DFT results

## rock-salt LuTe in Fm-3m
r²SCAN results
least plasma energy over polarisations: 6.14 eV
ratio of the second-greatest to the greatest of the three principal plasma energies: 1
share of sunlight that a flat surface absorbs: 40 %
transmittance of daylight through a film 10 nm thick: 64 %
plasmonic quality −ε1/ε2 at 633 nm: 0.75
reflectance at 633 nm: 53 %

## Sc2NF2 in P-3m1
r²SCAN results
least plasma energy over polarisations: 0.37 eV
ratio of the second-greatest to the greatest of the three principal plasma energies: 1
share of sunlight that a flat surface absorbs: 48 %
transmittance of daylight through a film 10 nm thick: 73 %
plasmonic quality −ε1/ε2 at 633 nm: 0.00
reflectance at 633 nm: 59 %